| Crystal | Symmetry | Case | Method | Remark | Substitutional energy [eV] |
|---|---|---|---|---|---|
| Ga<sub>6</sub>P<sub>3</sub>As<sub>2</sub>Sb | Cm, no. 8 | S<sub>As</sub> center (site 2 of 2), 1/6 substitution | PET-MAD-S 1.6 (machine-learned potential) | - | -0.19 |
| TiMn<sub>2</sub>Ge | Fm-3m, no. 225 | Mg<sub>Ti</sub> center, 1/8 substitution | r2SCAN | doubtful | 0.96 |
| CaPt<sub>2</sub>O<sub>4</sub> | P4<sub>2</sub>/mmc, no. 131 | Pb<sub>Pt</sub> center, 1/8 substitution | r2SCAN+rVV10 | - | 0.08 |
| Au<sub>2</sub>CuSn | R3m, no. 160 | Pt<sub>Au</sub> center (10-fold site), 1/16 substitution | HSE06 | - | -0.68 |